Calculated properties

Task: estimate the PBEsol at r²SCAN's lattice result for substitutional gold adjacent to a native silicon interstitial in diamond cubic silicon (q = -1, C3v).
Answer: length of the Si–Au bond at the defect center in a supercell of 64 lattice sites with single-k-point sampling 2.356 Å